First-principles data

Formula, Symmetry, Case, Theory, Density of states within about 0.4 eV of the Fermi level [states/eV per atom]
A15 Nb3Sn, Pm-3n, "Y substituting for Nb, 1 in 24", BLYP, 1.158